Computed values

Formula, Space group, Functional, ΔEf [eV/atom]
O6 Sb1 Sr2 Y1, I4/m, MACE-MPA-0 (machine-learned potential), -2.83
Ta2InC, P63/mmc, PET-MAD-S 1.6 (machine-learned potential), -0.47